crystal & symmetry & system & method & remark & substitution energy [eV] \\
\hline
stannite-type SnHgCu$_2$Te$_4$ & - & P-for-Te substitution, substituted fraction x = 1/16 & r2SCAN meta-GGA & - & 0.52 \\
Li$_{3}$TaSSe$_{3}$ & R3m & As-on-Se substitution (AsSe), 1 in every 12 substituted & HSE06 hybrid DFT & - & 2.75 \\
PbB$_{2}$ZrO$_{6}$ & R$\bar{3}$ & Bi-on-Pb substitution (BiPb), 1 in every 7 substituted & r2SCAN+rVV10 & - & 2.89 \\
rutile GeO$_{2}$ & - & W-on-Ge substitution (WGe), 1 in every 16 substituted & DFT (PBEsol) & doubtful & 0.51 \\
Y$_{5}$Ge$_{3}$ & P6$_{3}$/mcm & Hf-on-Y substitution (HfY) (8-fold site), 1 in every 20 substituted & optB88-vdW & doubtful: it includes the strain energy of another functional's geometry & 0.68 \\
Ti$_{2}$InN MAX phase & - & Nb-on-Ti substitution (NbTi), 1 in every 16 substituted & PET-OMAD-S (machine-learned potential) & - & 1.01 \\
Sn$_{2}$Ge$_{5}$Se$_{2}$Te$_{5}$ & Cm & Sb-on-Se substitution (SbSe) (next to 6 Ge), 1 in every 6 substituted & DFT (PBEsol) & doubtful & 0.97 \\
Ba2Sr3InGa5 & P-6m2 & Pb substituting for Ga (3-fold site), 1 in 20 & PET-OMAD-S (machine-learned potential) & - & 0.03 \\
RuSn$_{2}$ & I4/mcm & In-on-Sn substitution (InSn), 1 in every 16 substituted & BEEF-vdW & doubtful: it includes the strain energy of another functional's geometry & 0.23 \\
LiLa$_{2}$FeO$_{6}$ & R$\bar{3}$ & Bi-on-Li substitution (BiLi), 1 in every 4 substituted & vdW-DF & not the ground state; doubtful: it includes the strain energy of another functional's geometry & 4.26 \\
ZrNb2N3 & P-6m2 & S substituting for N (site 1 of 3), 1 in 24 & r2SCAN meta-GGA & - & 2.97 \\
RuTlOCl4 & - & Te substituting for Cl in a sheet, 1 in 16 & r2SCAN meta-GGA & doubtful & 1.10 \\